First-principles data

## α-cristobalite SiO2(101) with 4.9 single silanols per nm², band of the O-H stretch of weakly hydrogen-bonded OH bonded to Si (the lower in wavenumber of 2 such; one mode per cell) at the reacting site before the step O-H* + SiH3(NiPr2) → O-SiH3* + HNiPr2, 1.6 nm² cell
r2SCAN+rVV10 results
remark: such values missed their lab check in r2SCAN+rVV10; rough for a hydrogen-bonded group
0→1 transition wavenumber (Morse oscillator estimate): 3500 cm-1